Calculated properties

formula & system & theory & remark & result \\
\hline
thermal ALD of PtSi on Si-terminated PtSi(011) (axes b < a < c) from Pt(CH3)2(cod), then SiH2Cl2 & doses: 10 Pa for 2 s then 100 Pa for 10 s, with 5 s purges, cod: 1,5-cyclooctadiene & a mean-field microkinetic model on RPBE//rev-vdW-DF2 (worse than guessing on published processes) & this model missed its lab check; growth from the precursor alone may be false; the model has no sink for the precursor's carbon, so any that stays limits growth; some by-products' volatility is assumed; saturation is unsure, as dense layers rebuild the surface; no growth of PtSi; that may be false, as this functional puts deposition too far uphill & net number of Pt atoms deposited per unit area per cycle at 200 °C 0.00 atoms/nm²; net number of Si atoms deposited per unit area per cycle at 200 °C 0.00 atoms/nm² \\
thermal ALD of Pt on Pt(111) from MeCpPtMe3, then CH$_3$CH(CH$_3$)OH & doses: 10 Pa for 2 s then 100 Pa for 10 s, with 5 s purges & a mean-field microkinetic model on r²SCAN+rVV10//rev-vdW-DF2 (worse than guessing on published processes) & this model missed its lab check; the model has no sink for the precursor's carbon, so any that stays limits growth; no growth of Pt, with solid C favoured; that may be false, as this functional puts deposition too far uphill & net number of Pt atoms deposited per unit area per cycle at 100 °C 0.00 atoms/nm²; net number of Pt atoms deposited per unit area per cycle at 200 °C 0.00 atoms/nm²; net number of Pt atoms deposited per unit area per cycle at 300 °C 0.00 atoms/nm²; net number of Pt atoms deposited per unit area per cycle at 400 °C 0.00 atoms/nm² \\